First-principles data

At the r²SCAN+rVV10 level, CdSnSbAs in Cc shows a density of 5.72 g/cm³, an energy above competing phases of 9 meV/atom and a cohesive energy of 2.77 eV/atom.
According to r²SCAN, Hf<sub>3</sub>FeN (130) in Cmcm has an adsorption energy of whole H2O in r2SCAN of -0.86 eV.
At the the study of adsorption in HSE06 (starting from r²SCAN's structures) level, YMoB<sub>4</sub> (211) in Pbam shows an adsorption energy of O by HSE06 of -2.36 eV, an adsorption energy of S by HSE06 of -2.76 eV and an adsorption energy of O less that of S by HSE06 of 0.40 eV.
According to r²SCAN, Mn<sub>2</sub>Ir in I4/mmm (face: (0 0 1)) has a mean surface energy of the equilibrium shape of 2.12 J/m², a flatness of the equilibrium shape of 1.35, an elongation of the equilibrium shape of 1, a sphericity of the equilibrium shape of 0.94, a formation energy of a 5 nm particle of -0.149 eV per atom and a share of the equilibrium shape on {001} of 20 %.
At the r²SCAN+rVV10 level, LiPbI3 in R-3 shows a formation energy of -0.95 eV/atom.
At the r²SCAN level, Mg3Rh in P63cm shows a density of 3.96 g/cm³, an energy above competing phases of 4 meV/atom, a cohesive energy of 2.98 eV/atom and a states at Fermi level of 0.41 per eV per atom.
At the r²SCAN level, CaGaO<sub>2</sub>Cl in C2/m shows an electronic permittivity by r2SCAN of 3.21.
At the r²SCAN+rVV10 level, Tl<sub>2</sub>MgSe<sub>2</sub> in R-3m shows a bulk modulus of 27 GPa.